DFT results

DFT (r2SCAN) run on Sr2Ag3Ga2 in Cmcm finished: states at the Fermi level = 0.41 per eV per atom
DFT (r2SCAN) run on YScPd4Ga2 in P-6m2, hexagonal finished: wavelength (dip in reflectance) = 530 nm, reflectance (dip in reflectance) = 34 %